DFT results

Calculations on SnMgCd (P4/nmm) with optB86b-vdW (remark: doubtful: it includes the strain energy of another functional's geometry) yield a ΔHf of -0.08 eV per atom.
With r2SCAN+D3(BJ), we obtain for LaInSe2 (P21) (remark: doubtful: it includes the strain energy of another functional's geometry) a ΔHf of -1.58 eV per atom.
With r2SCAN meta-GGA, we obtain for Co4Cr (I4/m) (remark: doubtful) a ΔHf of 0.14 eV per atom.
Calculations on PbHgCu2Se2Te2 (Fmm2) with PET-OMAD-S (machine-learned potential) yield a ΔHf of -0.10 eV per atom.
With OFR2, we obtain for Zn3CdSTe3 (Amm2) a ΔHf of -0.55 eV per atom.
Calculations on InZn2 (Cmcm) with HSE06 hybrid DFT yield a ΔHf of 0.09 eV per atom.
Calculations on Sn2SiGe2 (Imm2) with GGA-PBEsol yield a ΔHf of 0.08 eV per atom.
With r2SCAN+SOC, we obtain for BiCu2Tl (Pmmn) (remark: doubtful: it includes the strain energy of another functional's geometry) a ΔHf of 0.19 eV per atom.
Calculations on TiAg2BeS4 (I-42m) with GGA-PBEsol yield a ΔHf of -0.70 eV per atom.
Calculations on Zr2MnFeRu4 (I4/mmm) with PET-OMat-S (machine-learned potential) yield a ΔHf of -0.23 eV per atom.
Calculations on Hg4Pb2Se3S3 (P1) with DFT-LDA yield a ΔHf of -0.25 eV per atom.
Calculations on Be3Mg2STe4 (R3m) with r2SCAN meta-GGA yield a ΔHf of -0.66 eV per atom.
Calculations on CdZn3SSe3 (R3m) with DFT-LDA (remark: doubtful: it includes the strain energy of another functional's geometry) yield a ΔHf of -0.44 eV per atom.
With RPA@r2SCAN, we obtain for IrPdCuAl (F-43m) a ΔHf of -0.52 eV per atom.
With SevenNet-l3i5 (machine-learned potential), we obtain for InAgTi6 (Pm-3) a ΔHf of -0.09 eV per atom.
Calculations on Ga5P3As2 (R3m) with GGA-PBEsol yield a ΔHf of -0.36 eV per atom.